Computed values

Task: estimate the PBEsol on r2SCAN geometries result for Cr diffusing by the vacancy mechanism in V₂N [P3̄1m, No. 162] (V-site substitutional–vacancy pair, vacancy also on the V site).
Answer: magnetic moment of Cr in the lowest-energy state 0 μB